Crystal & Symmetry & Method & Magnetic moment [μB/atom] \\
\hline
NiTi₂O₅ & Cmcm & r²SCAN+U & 0.00 \\
Y11PdF36 & P1 & r²SCAN & 0.00 \\